Ag2 Nb2 S1 Se5 (Amm2) by HSE06 (remark: doubtful: it includes the strain energy of another functional's geometry) => energy of mixing from AgNbSe3 and AgNbS3 in the Cmcm structure 1.818 meV/atom
AgNbSeS2 (Cmc21) by HSE06 (remark: doubtful: it includes the strain energy of another functional's geometry) => energy of mixing from AgNbSe3 and AgNbS3 in the Cmcm structure 3.563 meV/atom